{"compound": "a-InGaZnO4 cooled at a rate of 3 × 10¹² K/s", "system": "O atom (bonded to 1 In and 2 Ga at 1.84 to 2.15 Å), defect-free, quenched sample 5", "method": "HSE06 on r2SCAN geometries", "remark": "such values missed their lab check; a learned potential made the glass", "¹⁷O NMR quadrupolar coupling parameter C_Q [MHz]": 2.12}